Simulation summary

formula & symmetry & system & method & remark & result \\
\hline
Mn$_2$CrC & Cmcm, orthorhombic & (110) surface plane, slab thickness = 7.6 Å & r2SCAN & doubtful & magnetic moment 0.89 μ_B/atom \\
Li4BaBi2 & R-3m & - & HSE12 & - & calculated band gap 1.07 eV \\